{"formula": "freestanding (-101)-oriented monoclinic ZrO2 (P21/c) thin film with a thickness of 8 cation layers", "case": "each surface carrying 5 added H2O per 35 Å²", "xc": "LDA on r2SCAN+rVV10 geometries", "remark": "not checked against measurements", "total energy referenced to the bulk monoclinic (P21/c) crystal and isolated H2O molecules at T = 0 K [meV per cation]": -418.9}